Computed values

A neutral Y vacancy (14-fold site) in Y6RhIn2 (space group P-62m) (27-atom cell) was studied in HSE, where its DOS near E$_{F}$ (about ±0.4 eV) equals 0.872 states/eV per atom.